DFT results

Q: What does MACE-MPA-0 (machine-learned potential) give for Mg2AsI (R3m, #160) (-3% [11-20] uniaxial strain) (remark: without LO-TO splitting)?
A: The highest phonon wavenumber at q = 0 (without LO–TO splitting) is 339 1/cm.

Task: estimate the PBE0+D3(BJ)-ATM result for KMgScN2 (P-4m2, #115).
Answer: calculated energy gap 3.20 eV

Q: What does rVV10 give for WMoS2Se2 (Cm, #8) (+3.6% strain along the [001] axis, no transverse cell relaxation)?
A: The directional harmonic mean hole mass ⟨1/mh*⟩⁻¹ is 0.703 m0.

Task: estimate the DFT (LDA) result for Mo4Se3Te5 (Pm, #6) (remark: doubtful: it includes the strain energy of another functional's geometry).
Answer: E_form -0.32 eV atom⁻¹

Q: What does DFT-PBE give for Mg4NiCu (P6222, #180)?
A: The unit-cell parameter a is 5.218 Å and the c is 13.45 Å.

Task: estimate the LDA+SOC result for WMoS4 (P-6m2).
Answer: volume per atom 17.1 Å³/atom

Task: estimate the optB88-vdW result for 3R-WS2 (R3m) (-2% biaxial strain in the (10-10) plane).
Answer: ΔE vs. the undeformed cell 7.435 meV atom⁻¹ and mean in-plane stress (negative in compression) -3.427 GPa

Q: What does SevenNet-0 (machine-learned potential) give for TaIrCoAl (P4mm, #99) (remark: without LO-TO splitting)?
A: The highest phonon wavenumber at q = 0 (without LO–TO splitting) is 309 1/cm.

Q: What does DFT-HSE06 give for ScYAlN3 (P3m1, #156)?
A: The calculated minimum direct energy gap is 3.796 eV.

Q: What does AM05 give for Pt4GeV (P-6m2, #187) (-1.2% biaxial strain parallel to (0001))?
A: The volume per atom is 14.5 Å³/atom.

Task: estimate the DFT (LDA) result for cubic BaCl2 (+1.5% strain along the [001] axis, no transverse cell relaxation) (remark: doubtful).
Answer: electron band mass 0.39 m0

Q: What does SevenNet-l3i5 (machine-learned potential) give for LiCu3Al4O8 (C2)?
A: The E_form is -2.11 eV atom⁻¹.

Task: estimate the vdW-DF-cx result for B2 CoGa (Pm-3m, #221).
Answer: calculated energy gap 0.00 eV

Q: What does DFT-PBE give for BaSrHfTiO6 (P4/nmm, #129) (remark: doubtful)?
A: The directional harmonic mean hole mass ⟨1/mh*⟩⁻¹ is 1.261 m0.

Task: estimate the DFT-PBEsol result for Cd5S2SeTe2 (R3m, #160) (-2.25% [0001] uniaxial strain).
Answer: ΔE vs. the undeformed cell 2.666 meV atom⁻¹ and stress along the uniaxial loading direction (positive for tension) -1.287 GPa

Task: estimate the r²SCAN+rVV10 result for epsilon-MoO3.
Answer: calculated energy gap 2.33 eV
Experimentally, MoO3 (α) has a band gap of 3.0 eV (approximate, reported values vary from 2.7 to 3.2 eV).

Q: What does GFN1-xTB (tight binding) give for ZrMoS5 (I4mm, #107) (at 2 gigapascals)?
A: The volume per atom is 32.4 Å³/atom.

Q: What does PET-OMat-S (machine-learned potential) give for MgFeSe2 (Cm, #8)?
A: The G_Hill is 14.21 GPa and the isotropic Young's modulus in the Voigt–Reuss–Hill (VRH) scheme is 38.87 GPa.

Q: What does SCAN give for Al4Sb3P (P-43m, #215) (atomic ordering with P-42m symmetry)?
A: The energy relative to the ordered P-43m structure is 0.000 meV atom⁻¹.

Q: What does DFT-PBE give for VNbO5 (Pm, #6) (+0.8% biaxial strain parallel to (001))?
A: The directional harmonic mean hole mass ⟨1/mh*⟩⁻¹ is 2.064 m0.

Q: What does DFT-PBE give for HfVMn (Imma, #74)?
A: The crystal density is 10.35 g/cm^3, the avg. NN distance rNN is 2.649 Å, the unit-cell parameter a is 5.035 Å, the lattice parameter b is 5.135 Å, the c is 7.056 Å and the average Hf-site bond length (16 nearest neighbors) is 2.996 Å.

Task: estimate the DFT-PBEsol result for a 2D sheet of Sb2Te3.
Answer: average two-dimensional elastic modulus E2D 58.69 N/m

Q: What does DFT-PBEsol give for SnSi2 (Cm, #8)?
A: The crystal density is 3.980 g/cm^3, the avg. NN distance rNN is 2.459 Å, the unit-cell parameter a is 17.89 Å, the lattice parameter b is 4.094 Å, the c is 8.178 Å and the conventional unit cell angle β is 103.0 degrees.

Task: estimate the DFT-r2SCAN result for HfVO4 (Cmmm, #65) (+1.5% [001] uniaxial strain).
Answer: maximum local spin moment 1.020 Bohr magnetons